DFT results

compound & symmetry & case & functional & remark & surface energy [J/m²] & experimental value \\
\hline
(11-20) ZrV2CN2 surface & P3m1, trigonal & 6.1 Å film & PW91 & doubtful: it includes the strain energy of another functional's geometry & 2.21 & - \\
(1 1 0) MnCuInAl surface & P4mm, tetragonal & 8.4 Å film & PBE & - & 0.92 & - \\
(1 0 0) Sb2POCl surface & P4/nmm, tetragonal & 5.8 Å film & PBE+D3(BJ) & doubtful: it includes the strain energy of another functional's geometry & 0.72 & - \\
(0001) 2H-elemental silver surface & - & 14.4 Å film & r2SCAN & doubtful: it includes the strain energy of another functional's geometry & 0.90 & Ag (Fm-3m): mean surface energy = 1.13 J/m² (solid-vapor interface) \\
(11-20) CdHgTe2 surface & P3m1, trigonal & 9.1 Å film & PET-OMAD-S (machine-learned potential) & - & 0.18 & - \\
(1 1 0) cubic gallium(III) phosphide surface & - & 3.8 Å film & CHGNet 0.3.0+D3(BJ) (machine-learned potential) & - & 0.67 & surface energy = 1.9 J/m² (zinc-blende, (110) face) \\
HfZrO4 & Pmmn & (100) surface, 5.3 Å film & PBE & doubtful: it includes the strain energy of another functional's geometry & 1.73 & - \\
(0 0 1) Sc4InN5 surface & I4/m, tetragonal & 6.8 Å film & PBE & - & 1.07 & - \\
(11-20) ZnSiPAs surface & R3m, rhombohedral & 9.7 Å film & PBE+D3 & doubtful: it includes the strain energy of another functional's geometry & 0.62 & - \\
(1 0 0) MgZnO2 surface & Pmn21, orthorhombic & 6.5 Å film & PBEsol & - & 1.24 & - \\
NiO & P42/mmc & (101) surface, 7.3 Å film & RPBE & - & 0.92 & - \\
(11-20) CdSnTe3 surface & R3m, rhombohedral & 8.8 Å film & PBE+D3(BJ) & doubtful: it includes the strain energy of another functional's geometry & 0.33 & - \\
Cd2SSe & P63mc & (10-10) surface, 11.0 Å film & PBEsol & - & 0.42 & - \\
(0 1 0) ZrTiSi4 surface & Amm2, orthorhombic & 7.2 Å film & LDA & doubtful: it includes the strain energy of another functional's geometry & 2.28 & - \\
(0 0 1) Ni3Al4 surface & C2/m, monoclinic & 13.6 Å film & PBE & doubtful: it includes the strain energy of another functional's geometry & 1.39 & - \\
(11-20) RhCo surface & R-3m, rhombohedral & 7.9 Å film & PBE & - & 2.17 & - \\